{"compound": "Ru_ML/Pt(111) (pseudomorphic)", "method": "GGA-PBEsol", "remark": "the added element's arrangement is assumed", "surface d-band centre of Ru, referenced to the Fermi energy [eV]": -1.43}